Calculated properties

r²SCAN-D4/SMD//B3LYP-D4 gives the aqueous etch step in which acetic acid breaks the Si-O bond of the SiO2 model cluster Si(OH)2F-OSi(OH)3 (3 additional explicit H₂O, etchant at 1 mol L⁻¹, associative reaction path) (remark: this method missed its lab check) an activation free energy at 25 °C (largest rise from the reactants or any earlier minimum) of 71.4 kJ/mol and a log10 of the Eyring rate constant per bond (s⁻¹) at 25 °C and 1 M etchant of 0.3. r²SCAN gives the D023 Al3Zr(114) / 2.6 O atoms per nm² / D023 Al3Zr(114) junction (stacking from bottom to top, close-packed rows parallel, leads aligned) (remark: an idealized interface) a Bader charge transfer per unit area, O (positive when the O donates electrons) of -4.7 e/nm².